{"formula": "AlGaN2", "sg": "P3m1", "case": "-1.5% uniaxial strain along [1-100], other dimensions held", "xc": "optB86b-vdW", "electron band mass [m_0]": 0.24}
{"formula": "TiO2", "sg": "P3121", "case": "with the lattice vectors of SnO2", "xc": "GLLB-SC", "electron band mass [m_0]": 1.95, "lab value": "unstrained TiO2 (anatase, I41/amd): electron mass = 1 m_e (single crystal)"}
{"formula": "AlB3N4", "sg": "Pm", "case": "uniaxial strain ε = +2% along [100]", "xc": "GFN1-xTB (tight binding)", "electron band mass [m_0]": 0.62}
{"formula": "Ga3Al5As8", "sg": "P3m1", "case": "+2.4% biaxial strain in (11-20), no Poisson relaxation", "xc": "DFT-PBE", "electron band mass [m_0]": 0.05}
{"formula": "Al5PAs4", "sg": "Cm", "xc": "DFT-PBEsol", "remark": "doubtful", "electron band mass [m_0]": 0.31}
{"formula": "LaAlNb2O8", "sg": "C2", "xc": "DFT-PBEsol", "electron band mass [m_0]": 2.49}
{"formula": "Mg2Cd3Te5", "sg": "R3m", "case": "uniaxial strain ε = +2% along [0001]", "xc": "DFT-r2SCAN", "electron band mass [m_0]": 0.13}
{"formula": "HfGe2Si3N8", "sg": "C2", "xc": "DFT-PBEsol", "electron band mass [m_0]": 0.44}
{"formula": "GeSi2O6", "sg": "C2", "xc": "mBJ", "electron band mass [m_0]": 0.64}
{"formula": "cubic Rb2AgSbCl6", "xc": "TPSS", "electron band mass [m_0]": 0.36}
{"formula": "Cu2WS2Se2", "case": "sheet, in-plane εxx = εyy = -0.8%", "xc": "PW91", "electron band mass [m_0]": 1.13}
{"formula": "InS", "case": "sheet, +0.8% uniaxial strain in its plane, at right angles to a shortest lattice vector", "xc": "PBEsol+D3(BJ)", "electron band mass [m_0]": 0.23}
{"formula": "Sc2Ti2O7", "sg": "C2/m", "case": "+1.5% biaxial strain in (010), no Poisson relaxation", "xc": "DFT-PBE", "remark": "doubtful", "electron band mass [m_0]": 3.38}
{"formula": "MgZn3S4", "sg": "Pmm2", "case": "+2% biaxial strain in the (001) plane", "xc": "DFT (LDA)", "electron band mass [m_0]": 0.18}
{"formula": "ZnSnO2", "sg": "P4mm", "xc": "rev-vdW-DF2", "electron band mass [m_0]": 0.34}
{"formula": "CdZn2Te3", "sg": "P3m1", "case": "uniaxial strain ε = -2% along [1-100]", "xc": "PBEsol+D3", "electron band mass [m_0]": 0.06}
{"formula": "LiLaTi2O6", "sg": "I-42m", "xc": "DFT-r2SCAN", "remark": "doubtful", "electron band mass [m_0]": 0.77}
{"formula": "KMgSb", "sg": "P4/nmm", "case": "-1.5% isotropic strain within the (110) plane", "xc": "r2SCAN+D4", "electron band mass [m_0]": 0.29}
{"formula": "Y2Se2Te", "sg": "I-4m2", "xc": "DFT-PBEsol", "electron band mass [m_0]": 0.21}
{"formula": "half-Heusler ScNiSb", "xc": "DFT (LDA)", "remark": "doubtful: the gap is so narrow that the bands may be inverted", "electron band mass [m_0]": 0.79}
{"formula": "rock salt NaBr", "xc": "rSCAN", "electron band mass [m_0]": 0.32}
{"formula": "Na2Ba6BiAsO12", "sg": "R-3", "xc": "DFT (LDA)", "electron band mass [m_0]": 0.62}
{"formula": "Sn4S5Se3", "sg": "Cm", "case": "+1.6% uniaxial strain along [100], other dimensions held", "xc": "DFT-PBEsol", "electron band mass [m_0]": 0.37}
{"formula": "BaCaHfZrO6", "sg": "I-4", "case": "+0.5% isotropic strain within the (100) plane", "xc": "DFT-PBEsol", "electron band mass [m_0]": 1.24}
{"formula": "Mg2SnSiN4", "sg": "C2", "case": "at 8 GPa", "xc": "DFT-PBE", "electron band mass [m_0]": 0.27}
{"formula": "Li2HfWO6", "sg": "R3", "case": "uniaxial strain ε = -1.5% along [0001]", "xc": "DFT-PBE", "remark": "doubtful", "electron band mass [m_0]": 1.24}
{"formula": "CoF2", "case": "sheet", "xc": "DFT-PBEsol", "remark": "doubtful: the gap is so narrow that the bands may be inverted", "electron band mass [m_0]": 4.09}
{"formula": "CaTiO3", "sg": "R-3", "xc": "DFT-PBE", "remark": "doubtful", "electron band mass [m_0]": 2.82}
{"formula": "Pb3ZrF10", "sg": "Pmmm", "xc": "DFT (LDA)", "electron band mass [m_0]": 0.47}
{"formula": "MgCdHg2S4", "sg": "Pmm2", "xc": "DFT-r2SCAN", "electron band mass [m_0]": 0.13}
{"formula": "SrCaO2", "sg": "Pnma", "xc": "r2SCAN+D3(BJ)", "electron band mass [m_0]": 0.61}
{"formula": "BaPbZr2O6", "sg": "Cm", "xc": "DFT (LDA)", "electron band mass [m_0]": 0.62}